First-principles data

Mn2 Nb1 Si1 (Fm-3m) / r2SCAN / shear modulus G 49 GPa / modulus of elasticity in tension 131 GPa